gas-phase reaction Ta(NMe2)5 + NH3 → Ta(NH2)(NMe2)4 + HNMe2
functional: PBE0-D3(BJ)
remark: not checked against measurements; the barrier from the reactants' complex may be much higher
single-step enthalpy of the transition state relative to separated reactants at 298 K: 15.8 kJ mol⁻¹
entropy of the transition state relative to the separated reactants at 298 K and 1 bar, single step: -170 J/(mol K)

a-HfO₂ with a surface OH coverage of 6.7 per nm², reaction O-H* + HfCp(NMe2)3 → O-Hf(C5H5)(NMe2)2* + HNMe2 (HfCp(NMe2)3 = (cyclopentadienyl)tris(dimethylamido)hafnium) at a full inhibitor layer of ethanol (bound by EtOH + OH* → C2H5O* + H2O; 5.9 per nm²), less one molecule per cell,, 1.19 nm² cell, gas at 10 Pa
functional: transition-state theory on ωB97M-V//r2SCAN+rVV10
remark: not checked against measurements; one patch of a glass that a learned potential made; with estimated vibrations
log10 of the net rate per site in s⁻¹ at 150 °C, ignoring competing reactions: -21.9
log10 of the net rate per site in s⁻¹ at 250 °C, ignoring competing reactions: -19.1
log10 of the net rate per site in s⁻¹ at 350 °C, ignoring competing reactions: -17.2

clean Mo(110), tetrakis(dimethylamido)hafnium adsorbed on a full inhibitor layer of butanethiol (bound by BuSH → C4H9S* + ½ H2; 5.9 per nm²), 1.54 nm² cell
functional: optB88-vdW//r2SCAN+rVV10
remark: not checked against measurements
adsorption energy for molecular (undissociated) adsorption, negative if favorable: -0.81 eV

zinc blende AlN co-doped with 8.33% Ca and 8.33% Zr on the cation sites, stress-free, one quasi-random Al40Ca4Zr4N48 cell
functional: HSE06 on r2SCAN+rVV10 geometries
remark: not checked against measurements
E − Ewz: 66.4 meV per formula unit

gas-phase dissociative ionization e⁻ + PbMe → Pb + CH3⁺ + 2 e⁻
functional: r2SCAN-D4//ωB97X-D3(BJ)
remark: not checked against measurements; an atom's spin-orbit lowering may be too small
thermochemical reaction threshold ΔE(0 K): 11.61 eV

wurtzite-type ZnO(10-10), clean surface, reaction Zn* + SiCl4(g) → [1 Si in Zn's place, with 2 Cl adsorbed]* + ZnCl2(g) at a top Zn atom (originally bonded to 3 O), 1.34 nm² cell
functional: r2SCAN+rVV10
remark: not checked against measurements
reaction energy for the conversion step: -2.96 eV

otherwise hydrogen-terminated Si(110) surface, band of the bend of H bonded to two Si (one mode per cell) at the reacting site after the step SiH2CH3* → SiH* + CH4(g) (at two bonded surface atoms (Si-SiH2CH3 and Si-H)), 1.3 nm² cell
functional: PBEsol
remark: not checked against measurements; the product may have lower forms; rough, from few k-points
IR band intensity per simulation cell (sum over both field directions parallel to the surface): 1000 km/mol

dissociative ionization channel Ag(allyl)(g) + e⁻ → Ag(g) + allyl⁺(g) + 2 e⁻
functional: r2SCAN-D4//ωB97X-D3(BJ)
remark: not checked against measurements
thermochemical reaction threshold ΔE(0 K): 9.46 eV

a-InGaZnO₄ model prepared by cooling at 270 K/ps, O atom (bonded to 3 Ga at 1.85 to 1.90 Å), defect-free, quenched sample 6
functional: HSE06 on r2SCAN geometries
remark: such values missed their lab check; a learned potential made the glass
nuclear quadrupole coupling constant C_Q of ¹⁷O: 5.75 MHz

zinc-blende GaSb, complex formed by an interstitial H atom and an interstitial H atom, in its lowest form at each charge
functional: r2SCAN
remark: not checked against measurements
P_min (q = 0), lowest principal value of the elastic dipole tensor Pij (P > 0 for expansion): 2.3 eV
second-largest principal component of the elastic dipole tensor for charge state 0 (positive if the defect expands the lattice): 2.4 eV
P1 in the 0 charge state (elastic dipole principal values ordered P1 ≥ P2 ≥ P3, positive for dilatation of the crystal): 2.4 eV

unsupported 7-cation-layer slab model of the (01-12) surface of α-Al₂O₃ (corundum, R-3c), indexed on a 4.8 × 4.8 × 13.0 Å cell, bare
functional: r2SCAN+rVV10
remark: not checked against measurements
surface stress along the 4.75 Å cell edge (tensile positive): -1.24 N/m
tension-positive surface stress at right angles to the cell's 4.75 Å side: 0.86 N/m
absolute value of the shear surface stress τxy with x parallel to the 4.75 Å lattice vector: 0.58 N/m

unsupported (010) nanosheet comprising 6 cationic layers of orthorhombic Pca21-Hf₀.₅Zr₀.₅O₂, polar axis c, Hf and Zr in alternate planes, with 1 NH3 taken up on each face per 27 Å² cell
functional: r2SCAN+rVV10
remark: not checked against measurements; sensitive to the arrangement of H
absolute difference in E_vac between the top and bottom surfaces: 0.00 eV
change in ionization potential relative to the bare film (from the bulk VBM, averaged over both surfaces): -2.06 eV

amorphous multicomponent oxide with In, Ga and Zn cations in a mole ratio of 2:2:1, In atom (bonded to 6 O; to 5 O without the defect; 2.63 Å from the defect) at interstitial H (charge +1; as a hydroxyl; nearest metals Ga at 2.4 Å, In at 2.6 Å, In at 2.7 Å, In at 3.0 Å and Ga at 3.3 Å)
functional: r2SCAN
remark: such values missed their lab check, which had only other elements; a learned potential made the glass; includes a lasting rearrangement of the glass
¹¹⁵In quadrupole coupling C_Q (eQV_zz/h): 245 MHz
ηQ: 0.87

SiH₄ adsorbed on the (111) facet of CoSi₂ with Si as the terminating layer
functional: detailed balance with unit sticking on rev-vdW-DF2
remark: this method missed its lab check on binding energies; an adsorbed state has a lower form, perhaps behind a barrier
log10 of the thermal desorption rate constant k_des in s⁻¹ at 200 °C: 11.8
log10 of the thermal desorption rate constant k_des in s⁻¹ at 300 °C: 12.0
log10 of the thermal desorption rate constant k_des in s⁻¹ at 400 °C: 12.1

TiN (Fm-3m), S bound to the N vacancy, S next to 6 Ti
functional: r2SCAN+rVV10 on rescaled r2SCAN geometries
remark: not checked against measurements; the small cell strains the interstitial, raising its energy
vacancy trapping energy of interstitial sulfur neglecting zero-point energy (positive when trapping is favorable): 7.17 eV
trapping energy of interstitial sulfur at the vacancy (positive if trapping is favourable, including r2SCAN zero-point energy): 7.17 eV

removal of one bromine atom from an isolated RuCl₃Br molecule to leave RuCl₃
functional: r2SCAN-D4//ωB97X-D3(BJ)
remark: not checked against measurements; a ground state's spin is unsure
0 K bond dissociation energy: 2.16 eV

amorphous multicomponent oxide with In, Ga and Zn cations in a mole ratio of 1:3:2, Ga atom (neighbours O at 1.82, 1.84 and 1.86 Å; nearest metal Ga at 3.04 Å; 1.7 Å from the defect) at an O vacancy (charge +1; the missing O was bonded to 3 Ga; nearest metals Ga at 1.7 Å, Ga at 1.8 Å, Ga at 1.9 Å, Zn at 3.5 Å and Zn at 3.5 Å)
functional: r2SCAN
remark: a learned potential made the glass; this form is never the stable one in HSE06
site-projected s spin magnetisation (PAW sphere): 0.030 electrons
p-electron spin moment of the atom within its PAW sphere: 0.045 electrons
atomic d spin population ρd within the PAW radius: 0.014 electrons

the gas-phase reaction [PbH2]2 → 2 PbH2
functional: a collision-limit estimate on ωB97M(2)//PBE0-D3(BJ)
remark: not checked against measurements
common logarithm of an upper bound on the high-pressure-limit rate constant in s⁻¹ at 200 °C: 1.9
common logarithm of an upper bound on the high-pressure-limit rate constant in s⁻¹ at 300 °C: 4.5
common logarithm of an upper bound on the high-pressure-limit rate constant in s⁻¹ at 400 °C: 6.3

gas-phase reaction Nb(OMe)5 + NH3 → Nb(NH2)(OMe)4 + MeOH
functional: r2SCAN-D4//PBE0-D3(BJ)
remark: not checked against measurements; the saddle lies below the separated products; the barrier from the reactants' complex may be much higher
single-step enthalpy of the transition state relative to separated reactants at 298 K: 5.1 kJ mol⁻¹

Si(100)-(2×1), with one H on each dimer atom versus methylated amorphous SiO2 (a model of SiOCH), with 2.8 Si-CH3 and 1.4 OH per nm², initial uptake of Si2Cl6 after the inhibitor (dimethylamino)trimethylsilane (100 Pa; a layer with a one-molecule gap in each cell wherever it stays, which leaves SiOCH with none), precursor at 10 Pa
functional: transition-state theory on rev-vdW-DF2//r2SCAN+rVV10 (no better than guessing on published processes)
remark: this method missed its lab check on sticking probabilities; first steps on ideal surfaces, not a film's selectivity; one patch of a glass that a learned potential made; the limits are for a further step that takes 1 s or no time; the slab may have a lower form; this approach missed its lab check on selectivity
lower bound on log10 of the ratio of the uptake rate on H-terminated Si to that on SiOCH at 250 °C: -7.6
lower bound on log10 of the ratio of the uptake rate on H-terminated Si to that on SiOCH at 400 °C: -5.6
lower bound on log10 of the ratio of the uptake rate on H-terminated Si to that on SiOCH at 550 °C: -4.4
log10 uptake rate ratio (H-terminated Si/SiOCH, 250 °C, upper bound): -4.5
log10 uptake rate ratio (H-terminated Si/SiOCH, 400 °C, upper bound): -3.2
log10 uptake rate ratio (H-terminated Si/SiOCH, 550 °C, upper bound): -2.4

clean Cu(111), reaction Et2S2 → C2H5S* + C2H5S* (Et2S2 = diethyl disulfide), 0.88 nm² cell
functional: r2SCAN+rVV10
remark: this method missed its lab check on barriers; crowded by its periodic images
activation barrier from the adsorbed state: 0.13 eV
ETS − E(separated reactants): -1.31 eV

W self-diffusion along the Σ19 (116)[1-10] symmetric tilt grain boundary in bcc W
functional: RPBE
remark: the same calculation in r2SCAN missed its lab check
v_W migration energy, [1-10] direction: 1.01 eV
v_W migration energy, [33-1] direction: 1.12 eV
migration energy of the W self-interstitial atom (SIA) in the [1-10] direction: 1.29 eV

N vacancy close to the interface between SiO₂ and the underlying Si₃N₄, 1.1 Å into the amorphous SiO2 from interface 1, at a site bonded to 3 Si
functional: r2SCAN
remark: one site in one model; shallow levels aren't counted; the defect moves or rebonds away from this site; probably a metastable form
q(EF = E_VBM), a-Si₃N₄: 1 e
thermodynamically stable charge state for EF at the a-Si₃N₄ CBM: -1 e

AlMe3 adsorbed on GaN(10-10), with one NH2 on each top Ga and one H on each top N, coverage 1.01 per nm², intact
functional: r2SCAN+rVV10
shortest interfacial Al-N bond, adsorbate Al to substrate N: 2.02 Å
largest Al-C bond length change upon adsorption: 0.045 Å